gaseous CuMe2, name: dimethylcopper / G0W0@ωB97X-D3(BJ)//ωB97X-D3(BJ) (remark: not checked against measurements) / binding energy of occupied level 1 (counted from the highest, with levels of like energy grouped): 8.5 eV / binding energy of occupied level 2 (counted from the highest, with levels of like energy grouped): 9.2 eV / binding energy of occupied level 3 (counted from the highest, with levels of like energy grouped): 9.9 eV / binding energy of occupied level 4 (counted from the highest, with levels of like energy grouped): 10.1 eV / binding energy of occupied level 5 (counted from the highest, with levels of like energy grouped): 10.6 eV / binding energy of occupied level 6 (counted from the highest, with levels of like energy grouped): 10.9 eV
gaseous P(NCO)3, name: tris(isocyanato)phosphine / G0W0@ωB97X-D3(BJ)//ωB97X-D3(BJ) / binding energy of occupied level 1 (counted from the highest, with levels of like energy grouped): 10.0 eV / binding energy of occupied level 2 (counted from the highest, with levels of like energy grouped): 11.4 eV / binding energy of occupied level 3 (counted from the highest, with levels of like energy grouped): 12.5 eV / binding energy of occupied level 4 (counted from the highest, with levels of like energy grouped): 14.6 eV / binding energy of occupied level 5 (counted from the highest, with levels of like energy grouped): 16.4 eV / binding energy of occupied level 6 (counted from the highest, with levels of like energy grouped): 16.7 eV
gaseous Sn(NMe2), name: (dimethylamido)tin / G0W0@ωB97X-D3(BJ)//ωB97X-D3(BJ) (remark: not checked against measurements) / binding energy of occupied level 1 (counted from the highest, with levels of like energy grouped): 6.5 eV / binding energy of occupied level 2 (counted from the highest, with levels of like energy grouped): 8.5 eV / binding energy of occupied level 3 (counted from the highest, with levels of like energy grouped): 9.8 eV / binding energy of occupied level 4 (counted from the highest, with levels of like energy grouped): 10.3 eV / binding energy of occupied level 5 (counted from the highest, with levels of like energy grouped): 13.1 eV / binding energy of occupied level 6 (counted from the highest, with levels of like energy grouped): 13.2 eV
gaseous ZrCl(OMe)3, name: chlorotrimethoxozirconium / G0W0@ωB97X-D3(BJ)//ωB97X-D3(BJ) (remark: not checked against measurements) / binding energy of occupied level 1 (counted from the highest, with levels of like energy grouped): 10.5 eV / binding energy of occupied level 2 (counted from the highest, with levels of like energy grouped): 10.6 eV / binding energy of occupied level 3 (counted from the highest, with levels of like energy grouped): 11.0 eV / binding energy of occupied level 4 (counted from the highest, with levels of like energy grouped): 11.2 eV / binding energy of occupied level 5 (counted from the highest, with levels of like energy grouped): 11.7 eV / binding energy of occupied level 6 (counted from the highest, with levels of like energy grouped): 12.1 eV
gaseous TiCl3(dmp), name: trichloro(3-dimethylaminopropyl)titanium / G0W0@ωB97X-D3(BJ)//ωB97X-D3(BJ) (remark: not checked against measurements) / binding energy of occupied level 1 (counted from the highest, with levels of like energy grouped): 9.7 eV / binding energy of occupied level 2 (counted from the highest, with levels of like energy grouped): 10.5 eV / binding energy of occupied level 3 (counted from the highest, with levels of like energy grouped): 10.6 eV / binding energy of occupied level 4 (counted from the highest, with levels of like energy grouped): 11.0 eV / binding energy of occupied level 5 (counted from the highest, with levels of like energy grouped): 11.3 eV / binding energy of occupied level 6 (counted from the highest, with levels of like energy grouped): 11.7 eV
gaseous In(OMe)2, name: dimethoxoindium / G0W0@ωB97X-D3(BJ)//ωB97X-D3(BJ) (remark: not checked against measurements) / binding energy of occupied level 1 (counted from the highest, with levels of like energy grouped): 8.4 eV / binding energy of occupied level 2 (counted from the highest, with levels of like energy grouped): 9.8 eV / binding energy of occupied level 3 (counted from the highest, with levels of like energy grouped): 10.2 eV / binding energy of occupied level 4 (counted from the highest, with levels of like energy grouped): 10.6 eV / binding energy of occupied level 5 (counted from the highest, with levels of like energy grouped): 10.7 eV / binding energy of occupied level 6 (counted from the highest, with levels of like energy grouped): 11.5 eV
gaseous GeMe3(SiCl3), name: trimethyl(trichlorosilyl)germane / G0W0@ωB97X-D3(BJ)//ωB97X-D3(BJ) / binding energy of occupied level 1 (counted from the highest, with levels of like energy grouped): 9.9 eV / binding energy of occupied level 2 (counted from the highest, with levels of like energy grouped): 11.0 eV / binding energy of occupied level 3 (counted from the highest, with levels of like energy grouped): 11.6 eV / binding energy of occupied level 4 (counted from the highest, with levels of like energy grouped): 12.0 eV / binding energy of occupied level 5 (counted from the highest, with levels of like energy grouped): 12.6 eV / binding energy of occupied level 6 (counted from the highest, with levels of like energy grouped): 13.3 eV
gaseous Cu(OH)(dmap), name: (1-dimethylamino-2-propoxo)(hydroxo)copper / G0W0@ωB97X-D3(BJ)//ωB97X-D3(BJ) (remark: not checked against measurements) / binding energy of occupied level 1 (counted from the highest, with levels of like energy grouped): 8.9 eV / binding energy of occupied level 2 (counted from the highest, with levels of like energy grouped): 9.1 eV / binding energy of occupied level 3 (counted from the highest, with levels of like energy grouped): 9.4 eV / binding energy of occupied level 4 (counted from the highest, with levels of like energy grouped): 9.8 eV / binding energy of occupied level 5 (counted from the highest, with levels of like energy grouped): 9.8 eV / binding energy of occupied level 6 (counted from the highest, with levels of like energy grouped): 10.2 eV
gaseous Sr(O2CH), name: (formato)strontium / G0W0@ωB97X-D3(BJ)//ωB97X-D3(BJ) (remark: not checked against measurements) / binding energy of occupied level 1 (counted from the highest, with levels of like energy grouped): 5.5 eV / binding energy of occupied level 2 (counted from the highest, with levels of like energy grouped): 11.0 eV / binding energy of occupied level 3 (counted from the highest, with levels of like energy grouped): 11.3 eV / binding energy of occupied level 4 (counted from the highest, with levels of like energy grouped): 14.8 eV / binding energy of occupied level 5 (counted from the highest, with levels of like energy grouped): 15.7 eV / binding energy of occupied level 6 (counted from the highest, with levels of like energy grouped): 16.5 eV
gaseous Mo(MeCp)(CO)2, name: dicarbonyl(methylcyclopentadienyl)molybdenum / G0W0@ωB97X-D3(BJ)//ωB97X-D3(BJ) (remark: not checked against measurements) / binding energy of occupied level 1 (counted from the highest, with levels of like energy grouped): 7.0 eV / binding energy of occupied level 2 (counted from the highest, with levels of like energy grouped): 7.4 eV / binding energy of occupied level 3 (counted from the highest, with levels of like energy grouped): 7.6 eV / binding energy of occupied level 4 (counted from the highest, with levels of like energy grouped): 9.4 eV / binding energy of occupied level 5 (counted from the highest, with levels of like energy grouped): 9.7 eV / binding energy of occupied level 6 (counted from the highest, with levels of like energy grouped): 12.8 eV
gaseous PH2(SMe), name: (methanethiolato)phosphine / G0W0@ωB97X-D3(BJ)//ωB97X-D3(BJ) / binding energy of occupied level 1 (counted from the highest, with levels of like energy grouped): 9.4 eV / binding energy of occupied level 2 (counted from the highest, with levels of like energy grouped): 10.1 eV / binding energy of occupied level 3 (counted from the highest, with levels of like energy grouped): 11.4 eV / binding energy of occupied level 4 (counted from the highest, with levels of like energy grouped): 13.8 eV / binding energy of occupied level 5 (counted from the highest, with levels of like energy grouped): 13.9 eV / binding energy of occupied level 6 (counted from the highest, with levels of like energy grouped): 15.3 eV
gaseous FeF(CO)2, name: dicarbonylfluoroiron / G0W0@ωB97X-D3(BJ)//ωB97X-D3(BJ) (remark: not checked against measurements; a ground state's spin is unsure) / binding energy of occupied level 1 (counted from the highest, with levels of like energy grouped): 7.7 eV / binding energy of occupied level 2 (counted from the highest, with levels of like energy grouped): 8.4 eV / binding energy of occupied level 3 (counted from the highest, with levels of like energy grouped): 9.5 eV / binding energy of occupied level 4 (counted from the highest, with levels of like energy grouped): 9.8 eV / binding energy of occupied level 5 (counted from the highest, with levels of like energy grouped): 10.6 eV / binding energy of occupied level 6 (counted from the highest, with levels of like energy grouped): 11.1 eV